Simulation summary

LDA gives Sn2Ge3 [I41] a density of states within about 0.4 eV of the Fermi energy of 0.060 states/eV per atom.
PET-MAD-S 1.6+D3(BJ) (machine-learned potential) gives SiGe3S8 [P1] a bulk elastic modulus of 17 GPa.
HSE predicts that the (10-10) Fe2Yb surface [P63/mmc] (4.3 Å thick film) has an electron work function of 2.82 eV.
EV93 predicts that a C(N) center in tetragonal ADA (H6AsNO4) (site fraction 1/4) (remark: doubtful: the cell's symmetry or starting geometry may have kept it from a lower structure) has a highest spin moment of any atom of 0.204 μB.